Crystal  Symmetry  Case  Theory  Remark  Result
NiCu5 (100)  #12  film 4.1 angstroms in thickness  r²SCAN  -  density of electronic states g(E) within roughly 0.2 eV on either side of the Fermi level 0.407 states/eV per atom
ordered ZrSi0.5Ge0.5 (100)  #31  film 3.8 angstroms in thickness  GGA-PBEsol  -  density of electronic states g(E) within roughly 0.2 eV on either side of the Fermi level 0.679 states/eV per atom
CrMoCN (11-20)  #156  film 4.2 angstroms in thickness  GGA-PBE  doubtful  density of electronic states g(E) within roughly 0.2 eV on either side of the Fermi level 0.628 states/eV per atom
Co2B  I4/mcm  (101) surface, 4.8 Å film  LDA  -  density of electronic states g(E) within roughly 0.2 eV on either side of the Fermi level 1.285 states/eV per atom; spin polarisation near the Fermi level -69.75 %; maximum atom-resolved spin moment 1.103 μ_B